When a vertical ZrSeS/MoxW1−xS2 (x = 0.5) heterostructure of monolayers is calculated with r²SCAN+rVV10, the interlayer binding energy is 15.8 meV Å⁻², the interlayer distance d is 3.32 Å and the interfacial dipole step ΔV is 0.0591 eV.
When P4/nmm SrHBr(001) on Pm-3m BaSnO3(100), fit 2 is calculated with r²SCAN+rVV10 with HSE06 band edges, the band offset VBM(SrHBr) − VBM(BaSnO3) is -0.407 eV and the band offset CBM(SrHBr) − CBM(BaSnO3) is 1.78 eV.
We ran r²SCAN+rVV10 on rhombohedral Al2O3(01-12) with a GeF2(101) overlayer and found that its ideal work of separation is 1.45 J/m^2, its shortest interfacial contact distance is 1.76 Å and its interface dipole barrier is -0.600 eV.
When CuBr(100) with a MnPt(001) overlayer is calculated with r²SCAN+rVV10 (remark: this method failed a lab check: work of separation), the ideal work of separation is 1.61 J/m^2.
When R-3m Sb2Te3(0001) on P63/mmc MoSe2(0001) is calculated with r²SCAN+rVV10, the ideal work of separation is 0.272 J/m^2, the shortest interfacial contact distance is 3.64 Å and the interface dipole barrier is -0.0450 eV.
We ran r²SCAN+rVV10 with HSE06 band edges on TiN(100) on GaP(110) (remark: this method failed a lab check: a barrier's change between two metals on one substrate) and found that its n-SBH is 1.04 eV and its p-SBH is 1.17 eV.
When KLuS2(0001) with a Ti2GaN(0001) overlayer is calculated with r²SCAN+rVV10 (remark: this method failed a lab check: work of separation), the ideal work of separation is 0.369 J/m^2.
When Ti5Si4(001) on LaP(100) is calculated with r²SCAN+rVV10 with HSE06 band edges (remark: this method failed a lab check: a barrier's change between two metals on one substrate), the n-SBH is -0.461 eV and the p-SBH is 0.535 eV.
We ran r²SCAN+rVV10 on yttrium nitride (Y2N) [R-3m] (partner: Cu(001)) and found that its work of adhesion to Cu(001) (r2SCAN+rVV10) is 2.98 J/m^2, its wetting ratio Wad/2γ with Cu(001) (r²SCAN+rVV10) is 0.73 and its interfacial energy γ with the copper (001) surface calculated using r2SCAN+rVV10 is 0.15 J/m^2.
When Y2O3(110) with a NiAs(10-10) overlayer is calculated with r²SCAN+rVV10, the shortest interfacial contact distance is 1.85 Å and the interface dipole barrier is 2.24 eV.
When Bi(0001) on YVO4(110) (zircon structure) is calculated with r²SCAN+rVV10, the equilibrium interfacial distance d0 is 2.73 Å.
We ran r²SCAN+rVV10 on InS(101) with a Zn2SnO4(101) [spinel (111)] overlayer and found that its ideal work of separation is 1.47 J/m^2, its shortest interfacial contact distance is 2.26 Å and its interface dipole barrier is -0.601 eV.
We ran r²SCAN+rVV10 on a vertical HfNI/HfNCl heterostructure of monolayers and found that its interlayer binding energy is 14.2 meV Å⁻², its interlayer distance d is 3.59 Å and its interfacial dipole step ΔV is 0.0385 eV.
When β-W(110) with a Na(100) overlayer, fit 4 is calculated with r²SCAN+rVV10, the ideal work of separation is 1.49 J/m^2, the shortest interfacial contact distance is 2.97 Å and the Φ(Na) − Φ(W) is -2.13 eV.
When CaGa2As2(11-20) with an Ag(110) overlayer is calculated with r²SCAN+rVV10 (remark: this method failed a lab check: work of separation), the ideal work of separation is 1.39 J/m^2.
We ran r²SCAN+rVV10 on Si(110) with a KBr(100) overlayer, fit 3 and found that its ideal work of separation is 0.223 J/m^2, its shortest interfacial contact distance is 2.42 Å and its interface dipole barrier is -1.25 eV.